First-principles data

[r2SCAN on r2SCAN+rVV10 geometries] clean C54 TiSi2(001) surface, surface Ti atom (bonded to H and 8 Si, and to Ge of the adsorbate; level with the adsorbate-free surface's top heavy atom; one of 2 alike) beside intact adsorbed GeH4, areal coverage of 0.64 per square nanometer (remark: the thin slab distorts; the surface is metastable, as it has a lower form; partly dissociated, with a bond stretched by over 18%; at best metastable, as a reacted form is lower): Bader charge of Ti (ground state) = 1.30 e, Bader charge of Ti (with the core hole, counting its charge) = 0.90 e